DFT results

[SCAN] ZrTiGe2 (Pmma), +1% biaxial strain in the (001) plane: theoretical band gap = 0.00 eV
[HSE06@PBE] rhombohedral Zr3Ge3N8 (R3): theoretical band gap = 3.15 eV
[DFT-r2SCAN] orthorhombic SnHfS4 (Cmmm), pressurized to 3 GPa: theoretical band gap = 0.00 eV
[DFT-PBEsol] cubic AlNi2Ag (F-43m), pressurized to 12 GPa: theoretical band gap = 0.00 eV
[WC] tetragonal MgKP (P4/nmm): theoretical band gap = 1.76 eV
[DFT-PBE] Sc2TaNbRu4Si4 (Pm), +2.25% shear strain between [001] and [100]: theoretical band gap = 0.00 eV
[SCAN] hexagonal Ru6Ge2Si (P-6), in the unit cell of Pd6Ge2Si: theoretical band gap = 0.00 eV
[DFT-HSE06] rhombohedral GeSi4C5 (R3m), in the unit cell of SnSi4C5: theoretical band gap = 2.63 eV